First-principles data

- tetragonal Ti₄IrCu intermetallic in P4/mmm: PBEsol bulk modulus 160 GPa
- tetragonal AgLaCu intermetallic in P4/nmm: HSE06 bulk modulus 53 GPa
- trigonal Mo₂Al intermetallic in P3̄m1: PBEsol bulk modulus 218 GPa
- orthorhombic ZrTiNi₄Si₄ (zirconium titanium nickel silicide) in Cmmm: PBEsol bulk modulus 183 GPa